First-principles data

Q: What does HSE06 give for Cs2NaSbCl6 double perovskite [Fm-3m]?
A: The calculated smallest valence-to-conduction band separation at the same k-point is 4.08 eV and the bandgap calculated with spin–orbit coupling (SOC) is 3.79 eV.

Q: What does r2SCAN give for the (010) surface of Ba2SrWO6 [C2/m]?
A: The molecular H$_2$ adsorption energy (DFT, r2SCAN) is -0.16 eV.

Task: estimate the r2SCAN result for a (101̄2)-oriented surface of Zn₂EuSb₂ [P3̄m1] (remark: on (10−12), N next to Zn, H to Sb and Zn).
Answer: r2SCAN E$_{act}$ for surface dissociation of NH$_3$ (gas-phase initial state) 0.61 eV, energy barrier for NH$_3$ dissociation from the molecularly adsorbed state (r²SCAN) 1.53 eV and energy of the NH$_3$ dissociation transition state with the r2SCAN functional 0.607 eV

Task: estimate the r2SCAN result for Hf in dilute solid solution in TiScN$_2$ [R$\bar{3}$m, no. 166].
Answer: solution energy of Hf relative to its pure element -2.93 eV, dissolution energy of hafnium at saturation 0.52 eV and Hf-induced volume change per dopant atom 5.4 Å3

Task: estimate the r2SCAN result for the (102) surface of ScCoGa5 [P4/mmm] (no spin).
Answer: surface energy σ 1.3 J/m²

Task: estimate the r²SCAN+rVV10 result for Au$_{11}$Sr$_3$ [Immm, no. 71].
Answer: rigidity modulus 22 GPa and Young's modulus E 62 GPa

Task: estimate the the study of a defect (r²SCAN, against HSE06's band edges) result for $\mathrm{V_{N}}$ in Ga$_3$SiCN$_3$ [Pm, no. 6].
Answer: E$_{form}$ (mid-gap Fermi level, growth conditions favoring the defect) 1.88 eV

Q: What does r2SCAN give for the (0 0 1) surface of BiTi$_3$Te [P2$_1$/m, no. 11]?
A: The surface energy σ is 0.4 J/m².

Q: What does r²SCAN+rVV10 give for Ga$_2$Mg$_2$Te$_2$S$_3$ [P$\bar{3}$m1, no. 164]?
A: The volumetric mass density is 4.16 g cm⁻³, the energy above the convex hull of competing phases is 22 meV per atom and the cohesive energy is 3.69 eV atom⁻¹.

Q: What does r2SCAN give for a (116)-oriented surface of Cu₂NdGe₂ [I4/mmm]?
A: The surface energy σ is 1.2 J/m².

Task: estimate the HSEsol result for Cd$_8$Mg$_7$CaTe$_8$Se$_8$ [P1, no. 1].
Answer: magnetic moment 0.0 μB per atom

Q: What does r²SCAN+rVV10 give for SnGe4Te4Se [R3m]?
A: The volumetric mass density is 6.09 g cm⁻³, the energy above the convex hull of competing phases is 33 meV per atom and the cohesive energy is 3.36 eV atom⁻¹.